{"compound": "La3Te4", "space_group": "No. 166", "system": "on the lattice of La3Se4", "method": "rVV10", "elastic constant C33 [GPa]": 98.47, "elastic constant C44 [GPa]": 36.04, "Poisson's ratio (Hill average)": 0.386}
{"compound": "Sn5S2Se2Te", "space_group": "No. 160", "method": "MS0", "volume [Å³/atom]": 27.1}
{"compound": "SmSb2O4Cl", "space_group": "No. 123", "method": "DFT-PBEsol", "density of states within about 0.2 eV of the Fermi level [states/eV per atom]": 0.740, "spin polarisation near the Fermi level [%]": 99.95, "largest spin moment on one atom [μB]": 4.959}
{"compound": "Ti2NbWC3", "space_group": "No. 8", "method": "PET-OMat-S (machine-learned potential)", "shear modulus (Hill average) [GPa]": 126.3, "Young's modulus (Hill average) [GPa]": 319.7, "Poisson's ratio (Hill average)": 0.266, "longitudinal speed of sound in a polycrystal [km/s]": 6.935, "transverse speed of sound in a polycrystal [km/s]": 3.917, "elastic Debye temperature [K]": 570.2}
{"compound": "SrTaNO2", "space_group": "No. 46", "method": "CAM-B3LYP", "calculated band gap [eV]": 4.48, "expt.": "SrTaNO2 (I4/mcm): optical gap 2.1 eV (powder, diffuse reflectance onset)"}
{"compound": "Ir2Bi5O12", "space_group": "No. 12", "method": "DFT-r2SCAN", "density of states within about 0.4 eV of the Fermi level [states/eV per atom]": 0.285}
{"compound": "Cs2ReF6", "space_group": "No. 164", "system": "+1.5% biaxial strain in the (0001) plane, other dimensions held", "method": "DFT-HSE06", "calculated band gap [eV]": 4.24}
{"compound": "Hf2Nb3RuN6", "space_group": "No. 38", "method": "SevenNet-0 (machine-learned potential)", "lowest optical phonon at the zone centre (negative if imaginary) [cm⁻¹]": -79.47}
{"compound": "NaBrF2", "space_group": "No. 166", "system": "-3.6% biaxial strain in the (0001) plane", "method": "WC", "energy relative to the unstrained cell [meV/atom]": 6.176, "mean in-plane stress, positive in tension [GPa]": -1.591}
{"compound": "Pt2ZnGe2", "space_group": "No. 164", "method": "DFT-r2SCAN", "formation energy [eV/atom]": -0.33}
{"compound": "Al3B4N6As", "space_group": "No. 160", "system": "+0.8% biaxial strain in the (0001) plane", "method": "TPSS", "volume [Å³/atom]": 9.2}
{"compound": "SnGe3Si10", "space_group": "No. 160", "method": "GFN1-xTB (tight binding)", "density of states within about 0.4 eV of the Fermi level [states/eV per atom]": 0.098}
{"compound": "Mg3LuAl2N3O3", "space_group": "No. 12", "method": "DFT-PBEsol", "bulk modulus [GPa]": 184}
{"compound": "Co2Fe3Ni2", "space_group": "No. 160", "method": "DFT-r2SCAN", "remark": "doubtful: it includes the strain energy of another functional's geometry", "formation energy [eV/atom]": 0.08}
{"compound": "Sr4TiGeO8", "space_group": "No. 65", "method": "LAK", "remark": "doubtful: it includes the strain energy of another functional's geometry", "formation energy [eV/atom]": -3.06}
{"compound": "BaLuP2O8", "space_group": "No. 164", "system": "+1% biaxial strain in the (0001) plane", "method": "HSE03+SOC", "volume [Å³/atom]": 16.0}
{"compound": "In4NP2As", "space_group": "No. 156", "method": "MACE-MPA-0 (machine-learned potential)", "elastic constant C44 [GPa]": 19.57, "Poisson's ratio (Hill average)": 0.334, "Vickers hardness (empirical estimate) [GPa]": 3.616, "longitudinal speed of sound in a polycrystal [km/s]": 4.306, "transverse speed of sound in a polycrystal [km/s]": 2.148, "elastic Debye temperature [K]": 247.4}
{"compound": "La5P4S", "space_group": "No. 71", "method": "DFT-r2SCAN", "lowest optical phonon at the zone centre (negative if imaginary) [cm⁻¹]": 73.09}
{"compound": "Cu4Al", "space_group": "P213", "method": "DFT-r2SCAN", "volume [Å³/atom]": 12.2}
{"compound": "BiSb3SeTe5", "system": "two-dimensional crystal, +4% uniaxial strain in its plane, at right angles to a shortest lattice vector, other dimensions held", "method": "DFT-PBEsol", "remark": "doubtful", "ionization energy [eV]": 5.03}
{"compound": "V2C", "space_group": "Pnma", "method": "SevenNet-l3i5 (machine-learned potential)", "lowest optical phonon at the zone centre (negative if imaginary) [cm⁻¹]": 94.05}
{"compound": "Ba3CaHf2Se8", "space_group": "No. 164", "method": "DFT-PBEsol", "hole mass (harmonic mean over directions) [m_e]": 0.652}
{"compound": "NpNi2Ge2", "space_group": "No. 139", "method": "DFT-HSE06", "net magnetic moment [μB/atom]": 0.00}
{"compound": "Ta6C", "space_group": "No. 162", "method": "DFT-r2SCAN", "volume [Å³/atom]": 16.7}
{"compound": "YbPt", "space_group": "No. 221", "system": "+2.4% biaxial strain in the (111) plane, other dimensions held", "method": "DFT-r2SCAN", "calculated band gap [eV]": 0.00}
{"compound": "monoclinic Cu2SiS3", "space_group": "Cc", "system": "+1.5% biaxial strain in the (001) plane", "method": "DFT-r2SCAN", "hole mass (harmonic mean over directions) [m_e]": 0.813, "energy relative to the unstrained cell [meV/atom]": 4.253, "mean in-plane stress, positive in tension [GPa]": 2.559}
{"compound": "Ag3Pd2Sn", "space_group": "No. 5", "system": "at 7.5 GPa", "method": "r2SCAN+SOC", "density of states within about 0.2 eV of the Fermi level [states/eV per atom]": 0.311}
{"compound": "ordered WSe0.5Te1.5", "space_group": "No. 6", "method": "r2SCAN+D3(BJ)", "formation energy [eV/atom]": -0.22}
{"compound": "InGaBi2", "space_group": "Amm2", "method": "OFR2", "remark": "doubtful: it includes the strain energy of another functional's geometry", "formation energy [eV/atom]": 0.00}
{"compound": "SrSnO3", "space_group": "No. 74", "method": "DFT-HSE06", "onset of strong absorption (10 per μm) [eV]": 4.945, "reflectance at 589 nm [%]": 9.513, "refractive index at 589 nm": 1.892, "extinction coefficient at 589 nm": 0.000, "refractive index at 193 nm": 2.080, "extinction coefficient at 193 nm": 0.240}
{"compound": "Sn6H16O4P2", "space_group": "No. 2", "system": "+1.5% biaxial strain in the (100) plane", "method": "DFT-r2SCAN", "hole mass (harmonic mean over directions) [m_e]": 1.361}
{"compound": "RuFe2ZnC", "space_group": "No. 123", "method": "DFT-PBEsol", "bulk modulus [GPa]": 232}